Calculated properties

a mean-field microkinetic model on RPBE//rev-vdW-DF2 (worse than guessing on published processes) run on thermal ALD of iridium films on Ir(111) from Ir(CH₂CHCH₂)₃, with CH₃CH₂OH as the second reactant, doses: 10 Pa for 2 s then 100 Pa for 10 s, with 5 s purges (remark: this model missed its lab check; the precursor already loosens a ligand as it lands; the model has no sink for the precursor's carbon, so any that stays limits growth; no growth of Ir, with solid C favoured; that may be false, as this functional puts deposition too far uphill) finished: net Ir atom uptake per ALD cycle at 400 °C = 0.00 atoms/nm²